Computed values

YHf2Re6 (Cmcm, orthorhombic) | r²SCAN | ρ_calc 16.40 g/cm3 | energy relative to the most stable decomposition products 10 meV atom⁻¹ | cohesion energy 7.26 eV atom⁻¹ | DOS(E_F) 0.67 per eV per atom
KNa11Rh6F36 (P321, trigonal) | HSE | ρ_calc 3.58 g/cm3
Mg2AlNbO6 (R3, rhombohedral) | r²SCAN | ρ_calc 4.31 g/cm3 | energy relative to the most stable decomposition products 40 meV atom⁻¹ | cohesion energy 6.10 eV atom⁻¹
Cs4Sb4TeS7 (P-1) | r²SCAN+rVV10 | ρ_calc 4.25 g/cm3 | energy relative to the most stable decomposition products 13 meV atom⁻¹ | cohesion energy 3.25 eV atom⁻¹
SrRhGaGe (Pnma, orthorhombic), nonmagnetic calculation | r²SCAN | ρ_calc 6.56 g/cm3 | cohesion energy 4.14 eV atom⁻¹ | DOS(E_F) 0.453 per eV per atom
La2BN3 (Cmcm) | r²SCAN | ρ_calc 6.39 g/cm3 | energy relative to the most stable decomposition products 86 meV atom⁻¹ | cohesion energy 6.22 eV atom⁻¹
rock-salt ThN (Fm-3m) | GGA-PBEsol | ρ_calc 12.15 g/cm3 | DOS(E_F) 0.51 per eV per atom; vs experimental value: density 11.9 g/cm³
Na2Pd5GeI2Br2 (I4/mmm), no spin | r²SCAN+rVV10 | ρ_calc 6.41 g/cm3 | cohesion energy 3.59 eV atom⁻¹ | DOS(E_F) 0.459 per eV per atom
LiHTeO4 (Pc, monoclinic) | r²SCAN+rVV10 | ρ_calc 4.48 g/cm3 | energy relative to the most stable decomposition products 34 meV atom⁻¹ | cohesion energy 3.90 eV atom⁻¹
Sr2Si3O8 (P21/c, monoclinic) | r²SCAN | ρ_calc 3.50 g/cm3 | energy relative to the most stable decomposition products 19 meV atom⁻¹ | cohesion energy 6.30 eV atom⁻¹
neodymium(III) telluride (Nd2Te3) (Pnma, orthorhombic) | r²SCAN | ρ_calc 6.74 g/cm3 | energy relative to the most stable decomposition products -58 meV atom⁻¹; vs experimental value: density 7 g/cm³ (orthorhombic, 298 K)
LaNi2 (P6/mmm, hexagonal) | r²SCAN | ρ_calc 7.41 g/cm3 | energy relative to the most stable decomposition products 13 meV atom⁻¹ | cohesion energy 4.68 eV atom⁻¹ | DOS(E_F) 0.43 per eV per atom
24R-silicon carbide | r²SCAN | ρ_calc 3.23 g/cm3 | energy relative to the most stable decomposition products -294 meV atom⁻¹ | cohesion energy 6.44 eV atom⁻¹; vs experimental value: SiC (hexagonal, P63mc): density 3.17 g/cm³ (single crystal, specific gravity); SiC (zincblende, F-43m): cohesive energy 6.15 eV per atom
Rh2SnAs (P21, monoclinic) | r²SCAN+rVV10 | ρ_calc 9.84 g/cm3 | energy relative to the most stable decomposition products 235 meV atom⁻¹ | cohesion energy 4.91 eV atom⁻¹ | DOS(E_F) 0.34 per eV per atom
Li8Cd4Sn4S15 (Pm, monoclinic) | r²SCAN | ρ_calc 3.38 g/cm3 | cohesion energy 3.38 eV atom⁻¹
Zn16Sn8Si8P31H (P1, triclinic) | r²SCAN | ρ_calc 3.99 g/cm3 | energy relative to the most stable decomposition products 27 meV atom⁻¹ | cohesion energy 3.34 eV atom⁻¹
Rb2Hf6Ti9C12O6 (P-31m) | r²SCAN | ρ_calc 7.32 g/cm3 | cohesion energy 7.07 eV atom⁻¹ | DOS(E_F) 0.089 per eV per atom
Pd5Ge4 (R-3, rhombohedral) | r²SCAN | ρ_calc 9.62 g/cm3 | energy relative to the most stable decomposition products 115 meV atom⁻¹ | cohesion energy 4.34 eV atom⁻¹ | DOS(E_F) 0.35 per eV per atom
Al8OsW11O48 (P2, monoclinic), nonmagnetic calculation | r²SCAN | ρ_calc 5.09 g/cm3 | cohesion energy 6.34 eV atom⁻¹
spinel zinc gallate | r²SCAN+rVV10 | ρ_calc 6.23 g/cm3 | energy relative to the most stable decomposition products -61 meV atom⁻¹ | cohesion energy 4.81 eV atom⁻¹; vs experimental value: density 6.08 g/cm³ (spinel, X-ray density)
Cu16Cd7PtSi8Te8S24 (Cm, monoclinic) | r²SCANh | ρ_calc 4.98 g/cm3 | energy relative to the most stable decomposition products 76 meV atom⁻¹
Li8Mg (I4/mmm, tetragonal) | r²SCAN | ρ_calc 0.71 g/cm3 | energy relative to the most stable decomposition products 4 meV atom⁻¹ | cohesion energy 1.60 eV atom⁻¹ | DOS(E_F) 0.46 per eV per atom
TiSiP (P4/nmm, tetragonal) | r²SCAN | ρ_calc 4.02 g/cm3 | cohesion energy 4.95 eV atom⁻¹ | DOS(E_F) 0.33 per eV per atom
CuNiVO4 (Imma, orthorhombic) | r²SCAN+rVV10 | ρ_calc 5.58 g/cm3 | energy relative to the most stable decomposition products 32 meV atom⁻¹ | cohesion energy 5.38 eV atom⁻¹
Zr6TlAl6C9Sb2 (P-3m1) | r²SCAN | ρ_calc 5.98 g/cm3 | energy relative to the most stable decomposition products 31 meV atom⁻¹ | cohesion energy 6.08 eV atom⁻¹ | DOS(E_F) 0.21 per eV per atom
ordered Hf1.5Zr0.5Si (P-62m, hexagonal) | r²SCAN | ρ_calc 9.90 g/cm3 | energy relative to the most stable decomposition products 50 meV atom⁻¹ | cohesion energy 6.43 eV atom⁻¹ | DOS(E_F) 0.36 per eV per atom
YbRh2Ge2 (P4/nmm) | GGA-PBEsol | ρ_calc 10.08 g/cm3 | energy relative to the most stable decomposition products 64 meV atom⁻¹ | DOS(E_F) 0.75 per eV per atom
NaCa14Ru(O2)16 (C2/m, monoclinic) | r²SCAN | ρ_calc 3.31 g/cm3 | energy relative to the most stable decomposition products 130 meV atom⁻¹ | cohesion energy 4.58 eV atom⁻¹
Ti2Pt3AuAl14 (Amm2, orthorhombic) | r²SCAN | ρ_calc 6.26 g/cm3 | energy relative to the most stable decomposition products 20 meV atom⁻¹ | cohesion energy 4.67 eV atom⁻¹ | DOS(E_F) 0.34 per eV per atom
Ti2ReN4 (P4/nmm) | GGA-PBEsol | ρ_calc 7.86 g/cm3 | energy relative to the most stable decomposition products 129 meV atom⁻¹ | DOS(E_F) 0.28 per eV per atom
Y5Ni8Rh4 (I-4m2, tetragonal) | GGA-PBEsol | ρ_calc 8.09 g/cm3 | energy relative to the most stable decomposition products 109 meV atom⁻¹ | DOS(E_F) 0.93 per eV per atom
Li13W15N28 (P-3) | r²SCAN | ρ_calc 10.12 g/cm3 | energy relative to the most stable decomposition products 37 meV atom⁻¹ | cohesion energy 5.66 eV atom⁻¹ | DOS(E_F) 0.36 per eV per atom